Simulation summary

With HSE06 hybrid DFT, we obtain for orthorhombic WO2F2 (Fmm2) a theoretical band gap of 4.16 eV. With DD-r²SCANH with spin-orbit coupling, we obtain for monoclinic InTeCl (C2/m) a theoretical band gap of 2.11 eV. Calculations on orthorhombic CsCuS2 (Cmcm) with HSE06 hybrid DFT yield a theoretical band gap of 1.46 eV. With DD-r²SCANH with spin-orbit coupling, we obtain for trigonal RbAg3S2 (P-3m1) a theoretical band gap of 3.19 eV. Calculations on tetragonal KPd2Si2 (I4/mmm) with DFT (PBEsol) yield a theoretical band gap of 0.00 eV. With r²SCAN+rVV10, we obtain for La3TiBi5 (P63/mcm) a theoretical band gap of 0.00 eV. Calculations on B2 NaCl with r²SCAN+rVV10 yield a theoretical band gap of 4.92 eV. In the lab, NaCl (Fm-3m) shows a band gap of 8.6 eV (298 K). With HSE06 hybrid DFT, we obtain for triclinic K2(ClF4)(HF2) (P-1) a theoretical band gap of 6.08 eV.